Simulation summary

cesium hexafluoroiodate(V) in No. 148, (10-10) in-plane biaxial strain of -1%
functional: PBEsol
lowest zone-center optical phonon frequency (negative if imaginary): 26.93 cm⁻¹
average high-frequency dielectric constant: 2.377
static refractive index n(0) averaged over directions: 1.542

platinum diselenide in No. 227
functional: r2SCAN
density: 8.180 g/cm³
average nearest-neighbor distance ⟨d_NN⟩: 2.514 angstrom
unit cell dimension a: 10.47 angstrom
average Se-site bond length (3 nearest neighbors): 2.514 angstrom
lab value: PtSe2 (P-3m1): density = 9.53 g/cm³

SnTaBa2O6 in No. 225
functional: PBEsol
atomic volume: 14.8 Å³ per atom

Ga2NSb in No. 26
functional: HSEsol+SOC
theoretical band gap E_g: 0.00 eV